Calculated properties

protonolysis reaction Al(CH3)2Cl(g) + CH3CH2OH(g) → Al(CH3CH2O)(CH3)Cl(g) + CH4(g) / transition-state theory with Eckart tunneling on PBE0-D3(BJ)//ωB97X-D3(BJ) (remark: the same calculation in ωB97M-V missed its lab check on rates; overstated, as the saddle lies below the reactants) / decadic logarithm of the reaction rate constant in cm³ per molecule per second at 100 °C in the high-pressure limit: -11.0 / decadic logarithm of the reaction rate constant in cm³ per molecule per second at 200 °C in the high-pressure limit: -11.9 / decadic logarithm of the reaction rate constant in cm³ per molecule per second at 300 °C in the high-pressure limit: -12.4 / decadic logarithm of the reaction rate constant in cm³ per molecule per second at 400 °C in the high-pressure limit: -12.7
gas-phase reaction HfCpCl3 + Si(OH)(OSiH3)3 → Hf(OH)Cl3 + Si(OSiH3)3(cyclo[CHCHCHCHCH]), second reactant: a molecular model of a lone silanol; surface modeled: silica / transition-state theory with Eckart tunneling on PBE0-D3(BJ)//ωB97X-D3(BJ) (remark: not checked against measurements; another of the model's groups binds in the highest saddle, which may lie too low) / decadic logarithm of the reaction rate constant in cm³ per molecule per second at 100 °C in the high-pressure limit: -34.6 / decadic logarithm of the reaction rate constant in cm³ per molecule per second at 200 °C in the high-pressure limit: -31.3 / decadic logarithm of the reaction rate constant in cm³ per molecule per second at 300 °C in the high-pressure limit: -29.1 / decadic logarithm of the reaction rate constant in cm³ per molecule per second at 400 °C in the high-pressure limit: -27.5
ligand redistribution SiH2ClCH2CH3(g) + Zn(C2H5)2(g) → SiH2(CH2CH3)2(g) + Zn(C2H5)Cl(g) / transition-state theory with Eckart tunneling on PBE0-D3(BJ)//ωB97X-D3(BJ) (remark: not checked against measurements) / decadic logarithm of the reaction rate constant in cm³ per molecule per second at 100 °C in the high-pressure limit: -28.0 / decadic logarithm of the reaction rate constant in cm³ per molecule per second at 200 °C in the high-pressure limit: -25.5 / decadic logarithm of the reaction rate constant in cm³ per molecule per second at 300 °C in the high-pressure limit: -23.8 / decadic logarithm of the reaction rate constant in cm³ per molecule per second at 400 °C in the high-pressure limit: -22.6
the gas-phase protolysis MoO2(acac)2 + H2O2 → MoO2(acac)(OOH) + Hacac, Hacac: acetylacetone (enol), acac: acetylacetonate / transition-state theory with Eckart tunneling on PBE0-D3(BJ)//ωB97X-D3(BJ) (remark: the same calculation in ωB97M-V missed its lab check on rates) / decadic logarithm of the reaction rate constant in cm³ per molecule per second at 100 °C in the high-pressure limit: -14.5 / decadic logarithm of the reaction rate constant in cm³ per molecule per second at 200 °C in the high-pressure limit: -14.5 / decadic logarithm of the reaction rate constant in cm³ per molecule per second at 300 °C in the high-pressure limit: -14.5 / decadic logarithm of the reaction rate constant in cm³ per molecule per second at 400 °C in the high-pressure limit: -14.5
abstraction reaction Cu(dmap)2 + OH -> Cu(CH3N(CH3)CHCH(CH3)O)(dmap) + H2O (gas phase), dmap: 1-dimethylamino-2-propoxide / transition-state theory with Eckart tunneling on ωB97M-V//ωB97X-D3(BJ) (remark: not checked against measurements; spin-contaminated; overstated, as the saddle lies below the reactants) / decadic logarithm of the reaction rate constant in cm³ per molecule per second at 100 °C in the high-pressure limit: -13.3 / decadic logarithm of the reaction rate constant in cm³ per molecule per second at 200 °C in the high-pressure limit: -13.4 / decadic logarithm of the reaction rate constant in cm³ per molecule per second at 300 °C in the high-pressure limit: -13.5 / decadic logarithm of the reaction rate constant in cm³ per molecule per second at 400 °C in the high-pressure limit: -13.4
ligand redistribution Si(CH2CH3)3(CH3)(g) + Zn(C2H5)2(g) → Si(CH2CH3)4(g) + Zn(C2H5)(CH3)(g) / transition-state theory with Eckart tunneling on ωB97M-V//ωB97X-D3(BJ) (remark: not checked against measurements) / decadic logarithm of the reaction rate constant in cm³ per molecule per second at 100 °C in the high-pressure limit: -46.3 / decadic logarithm of the reaction rate constant in cm³ per molecule per second at 200 °C in the high-pressure limit: -40.1 / decadic logarithm of the reaction rate constant in cm³ per molecule per second at 300 °C in the high-pressure limit: -36.1 / decadic logarithm of the reaction rate constant in cm³ per molecule per second at 400 °C in the high-pressure limit: -33.2
the gas-phase protolysis TiCpCl3 + N2H4 → Ti(NH2NH)Cl3 + CpH / transition-state theory with Eckart tunneling on PW6B95-D3(BJ)//ωB97X-D3(BJ) (remark: the same calculation in ωB97M-V missed its lab check on rates) / decadic logarithm of the reaction rate constant in cm³ per molecule per second at 100 °C in the high-pressure limit: -28.8 / decadic logarithm of the reaction rate constant in cm³ per molecule per second at 200 °C in the high-pressure limit: -26.1 / decadic logarithm of the reaction rate constant in cm³ per molecule per second at 300 °C in the high-pressure limit: -24.3 / decadic logarithm of the reaction rate constant in cm³ per molecule per second at 400 °C in the high-pressure limit: -22.9
gas-phase protolysis Sc(acac)3 + HI → Sc(acac)2I + Hacac, Hacac: acetylacetone (enol), acac: acetylacetonate / transition-state theory with Eckart tunneling on PW6B95-D3(BJ)//ωB97X-D3(BJ) (remark: the same calculation in ωB97M-V missed its lab check on rates; overstated, as the saddle lies below the reactants) / decadic logarithm of the reaction rate constant in cm³ per molecule per second at 100 °C in the high-pressure limit: -15.0 / decadic logarithm of the reaction rate constant in cm³ per molecule per second at 200 °C in the high-pressure limit: -15.0 / decadic logarithm of the reaction rate constant in cm³ per molecule per second at 300 °C in the high-pressure limit: -14.9 / decadic logarithm of the reaction rate constant in cm³ per molecule per second at 400 °C in the high-pressure limit: -14.9
the gas-phase abstraction SiH(N(CH3)2)3 + H → SiH(N(CH2)(CH3))(N(CH3)2)2 + H2 / transition-state theory with Eckart tunneling on PBE0-D3(BJ)//ωB97X-D3(BJ) / decadic logarithm of the reaction rate constant in cm³ per molecule per second at 100 °C in the high-pressure limit: -10.7 / decadic logarithm of the reaction rate constant in cm³ per molecule per second at 200 °C in the high-pressure limit: -10.6 / decadic logarithm of the reaction rate constant in cm³ per molecule per second at 300 °C in the high-pressure limit: -10.5 / decadic logarithm of the reaction rate constant in cm³ per molecule per second at 400 °C in the high-pressure limit: -10.4
formation of Ir(NH2)2Cl3 from IrCl3 and N2H4 by gas-phase oxidative addition / transition-state theory with Eckart tunneling on PW6B95-D3(BJ)//ωB97X-D3(BJ) (remark: the same calculation in ωB97M-V missed its lab check on rates; needs a change of spin, so may be far slower; overstated, as the saddle lies below the reactants; may be far slower at low pressure; strong spin-orbit coupling is left out) / triplet-channel log₁₀[k_∞(100 °C)/(cm³ molecule⁻¹ s⁻¹)]: -10.7 / triplet-channel log₁₀[k_∞(200 °C)/(cm³ molecule⁻¹ s⁻¹)]: -11.6 / triplet-channel log₁₀[k_∞(300 °C)/(cm³ molecule⁻¹ s⁻¹)]: -12.1 / triplet-channel log₁₀[k_∞(400 °C)/(cm³ molecule⁻¹ s⁻¹)]: -12.4
gas-phase reaction Hf(CH3)2Cp2 + cyclo[OSiH2OSiH2OSiH2OSiH2] → Hf(OSiH2OSiH2OSiH2OSiH2(cyclo[CHCHCHCHCH]))(CH3)2Cp, second reactant: a molecular model of a siloxane ring of four Si; surface modeled: silica / transition-state theory with Eckart tunneling on ωB97M-V//ωB97X-D3(BJ) (remark: not checked against measurements; another of the model's groups binds in the highest saddle, which may lie too low) / decadic logarithm of the reaction rate constant in cm³ per molecule per second at 100 °C in the high-pressure limit: -39.3 / decadic logarithm of the reaction rate constant in cm³ per molecule per second at 200 °C in the high-pressure limit: -34.6 / decadic logarithm of the reaction rate constant in cm³ per molecule per second at 300 °C in the high-pressure limit: -31.5 / decadic logarithm of the reaction rate constant in cm³ per molecule per second at 400 °C in the high-pressure limit: -29.2
gas-phase protolysis Pt(MeCp)(CH3)(NH2)2 + NH3 → Pt(MeCp)(NH2)3 + CH4 / transition-state theory with Eckart tunneling on r2SCAN-D4//ωB97X-D3(BJ) (remark: the same calculation in ωB97M-V missed its lab check on rates) / decadic logarithm of the reaction rate constant in cm³ per molecule per second at 100 °C in the high-pressure limit: -37.0 / decadic logarithm of the reaction rate constant in cm³ per molecule per second at 200 °C in the high-pressure limit: -32.4 / decadic logarithm of the reaction rate constant in cm³ per molecule per second at 300 °C in the high-pressure limit: -29.2 / decadic logarithm of the reaction rate constant in cm³ per molecule per second at 400 °C in the high-pressure limit: -26.9
Rh(Me-amd)(CO)2 + H2S → RhH(Me-amd)(SH)(CO)2 (oxidative addition, gas phase), Me-amd: N,N'-dimethylacetamidinate / transition-state theory with Eckart tunneling on ωB97M-V//ωB97X-D3(BJ) (remark: this method missed its lab check on rates; may be far slower at low pressure) / decadic logarithm of the reaction rate constant in cm³ per molecule per second at 100 °C in the high-pressure limit: -24.2 / decadic logarithm of the reaction rate constant in cm³ per molecule per second at 200 °C in the high-pressure limit: -22.0 / decadic logarithm of the reaction rate constant in cm³ per molecule per second at 300 °C in the high-pressure limit: -20.5 / decadic logarithm of the reaction rate constant in cm³ per molecule per second at 400 °C in the high-pressure limit: -19.4
the gas-phase abstraction Al(CH3)2Cl + O → Al(CH2)(CH3)Cl + OH / transition-state theory with Eckart tunneling on CCSD(T)//ωB97X-D3(BJ) (remark: this method's rates of abstraction were about tenfold off measurements; in ωB97M-V at 300 °C it's limited by collisions, so only an upper bound; overstated, as the saddle lies below the reactants; the pair may be trapped as a complex) / decadic logarithm of the reaction rate constant in cm³ per molecule per second at 100 °C in the high-pressure limit: -9.2 / decadic logarithm of the reaction rate constant in cm³ per molecule per second at 200 °C in the high-pressure limit: -9.2 / decadic logarithm of the reaction rate constant in cm³ per molecule per second at 300 °C in the high-pressure limit: -9.1 / decadic logarithm of the reaction rate constant in cm³ per molecule per second at 400 °C in the high-pressure limit: -9.1
gas-phase abstraction reaction of Zn(C2H5)2 with NH2 to give Zn(CH3CH)(C2H5) and NH3 / transition-state theory with Eckart tunneling on ωB97M-V//ωB97X-D3(BJ) / decadic logarithm of the reaction rate constant in cm³ per molecule per second at 100 °C in the high-pressure limit: -15.4 / decadic logarithm of the reaction rate constant in cm³ per molecule per second at 200 °C in the high-pressure limit: -14.9 / decadic logarithm of the reaction rate constant in cm³ per molecule per second at 300 °C in the high-pressure limit: -14.5 / decadic logarithm of the reaction rate constant in cm³ per molecule per second at 400 °C in the high-pressure limit: -14.2
the gas-phase abstraction Ti(CH3)Cl3 + CH3 → Ti(CH2)Cl3 + CH4 / transition-state theory with Eckart tunneling on CCSD(T)//ωB97X-D3(BJ) (remark: not checked against measurements; its basis overbinds saddles with such heavy atoms, so the barrier is probably too low) / decadic logarithm of the reaction rate constant in cm³ per molecule per second at 100 °C in the high-pressure limit: -17.5 / decadic logarithm of the reaction rate constant in cm³ per molecule per second at 200 °C in the high-pressure limit: -16.7 / decadic logarithm of the reaction rate constant in cm³ per molecule per second at 300 °C in the high-pressure limit: -16.1 / decadic logarithm of the reaction rate constant in cm³ per molecule per second at 400 °C in the high-pressure limit: -15.6
gas-phase ligand exchange Ir(EtCp)(CO)2 + AlCl3 → IrCl(CO)2 + Al(EtCp)Cl2 / transition-state theory with Eckart tunneling on PW6B95-D3(BJ)//ωB97X-D3(BJ) (remark: not checked against measurements; in ωB97M-V at 300 °C it's limited by the products' separation, so only an upper bound; the pair may be trapped as a complex) / decadic logarithm of the reaction rate constant in cm³ per molecule per second at 100 °C in the high-pressure limit: -27.8 / decadic logarithm of the reaction rate constant in cm³ per molecule per second at 200 °C in the high-pressure limit: -23.7 / decadic logarithm of the reaction rate constant in cm³ per molecule per second at 300 °C in the high-pressure limit: -21.1 / decadic logarithm of the reaction rate constant in cm³ per molecule per second at 400 °C in the high-pressure limit: -19.3
protonolysis reaction Hf(NH2)Cl3(g) + NH3(g) → Hf(NH2)2Cl2(g) + HCl(g) / transition-state theory with Eckart tunneling on PW6B95-D3(BJ)//ωB97X-D3(BJ) (remark: the same calculation in ωB97M-V missed its lab check on rates) / decadic logarithm of the reaction rate constant in cm³ per molecule per second at 100 °C in the high-pressure limit: -25.3 / decadic logarithm of the reaction rate constant in cm³ per molecule per second at 200 °C in the high-pressure limit: -22.8 / decadic logarithm of the reaction rate constant in cm³ per molecule per second at 300 °C in the high-pressure limit: -21.1 / decadic logarithm of the reaction rate constant in cm³ per molecule per second at 400 °C in the high-pressure limit: -19.9
gas-phase abstraction reaction between Sb(N(CH3)2)3 and CH3 producing Sb(CH3NCH2)(N(CH3)2)2 plus CH4 / transition-state theory with Eckart tunneling on PBE0-D3(BJ)//ωB97X-D3(BJ) / decadic logarithm of the reaction rate constant in cm³ per molecule per second at 100 °C in the high-pressure limit: -15.0 / decadic logarithm of the reaction rate constant in cm³ per molecule per second at 200 °C in the high-pressure limit: -14.6 / decadic logarithm of the reaction rate constant in cm³ per molecule per second at 300 °C in the high-pressure limit: -14.3 / decadic logarithm of the reaction rate constant in cm³ per molecule per second at 400 °C in the high-pressure limit: -14.1
addition reaction WO2Cl2 + HBr → WO(OH)BrCl2 in the gas phase / transition-state theory with Eckart tunneling on ωB97M-V//ωB97X-D3(BJ) (remark: not checked against measurements; part of the path wasn't followed, so the barrier may be higher; may be far slower at low pressure) / decadic logarithm of the reaction rate constant in cm³ per molecule per second at 100 °C in the high-pressure limit: -18.8 / decadic logarithm of the reaction rate constant in cm³ per molecule per second at 200 °C in the high-pressure limit: -17.7 / decadic logarithm of the reaction rate constant in cm³ per molecule per second at 300 °C in the high-pressure limit: -17.0 / decadic logarithm of the reaction rate constant in cm³ per molecule per second at 400 °C in the high-pressure limit: -16.4
ligand redistribution AlH2(CH3)(g) + SiH4(g) → AlH3(g) + SiH3CH3(g) / transition-state theory with Eckart tunneling on PBE0-D3(BJ)//ωB97X-D3(BJ) (remark: not checked against measurements) / decadic logarithm of the reaction rate constant in cm³ per molecule per second at 100 °C in the high-pressure limit: -24.9 / decadic logarithm of the reaction rate constant in cm³ per molecule per second at 200 °C in the high-pressure limit: -22.5 / decadic logarithm of the reaction rate constant in cm³ per molecule per second at 300 °C in the high-pressure limit: -20.9 / decadic logarithm of the reaction rate constant in cm³ per molecule per second at 400 °C in the high-pressure limit: -19.7
gas-phase reaction HfCpCl3 + cyclo[CH2SiH2CH2SiH2] → Hf(CH2SiH2CH2SiH2(cyclo[CHCHCHCHCH]))Cl3, second reactant: a molecular model of a carbosilane ring of two Si; surface modeled: a low-k organosilicate / transition-state theory with Eckart tunneling on ωB97M-V//ωB97X-D3(BJ) (remark: not checked against measurements; another of the model's groups binds in the highest saddle, which may lie too low) / decadic logarithm of the reaction rate constant in cm³ per molecule per second at 100 °C in the high-pressure limit: -45.4 / decadic logarithm of the reaction rate constant in cm³ per molecule per second at 200 °C in the high-pressure limit: -39.2 / decadic logarithm of the reaction rate constant in cm³ per molecule per second at 300 °C in the high-pressure limit: -35.2 / decadic logarithm of the reaction rate constant in cm³ per molecule per second at 400 °C in the high-pressure limit: -32.3
ligand redistribution SiH2(OCH3)2(g) + BH3(g) → SiH3OCH3(g) + BH2OCH3(g) / transition-state theory with Eckart tunneling on CCSD(T)//ωB97X-D3(BJ) (remark: not checked against measurements; overstated, as the saddle lies below the reactants) / decadic logarithm of the reaction rate constant in cm³ per molecule per second at 100 °C in the high-pressure limit: -13.9 / decadic logarithm of the reaction rate constant in cm³ per molecule per second at 200 °C in the high-pressure limit: -13.9 / decadic logarithm of the reaction rate constant in cm³ per molecule per second at 300 °C in the high-pressure limit: -13.8 / decadic logarithm of the reaction rate constant in cm³ per molecule per second at 400 °C in the high-pressure limit: -13.8
protonolysis reaction SiCl(CH3)3(g) + CH3CH2OH(g) → Si(CH3)3(OCH2CH3)(g) + HCl(g) / transition-state theory with Eckart tunneling on PBE0-D3(BJ)//ωB97X-D3(BJ) (remark: the same calculation in ωB97M-V missed its lab check on rates) / decadic logarithm of the reaction rate constant in cm³ per molecule per second at 100 °C in the high-pressure limit: -28.3 / decadic logarithm of the reaction rate constant in cm³ per molecule per second at 200 °C in the high-pressure limit: -25.6 / decadic logarithm of the reaction rate constant in cm³ per molecule per second at 300 °C in the high-pressure limit: -23.8 / decadic logarithm of the reaction rate constant in cm³ per molecule per second at 400 °C in the high-pressure limit: -22.5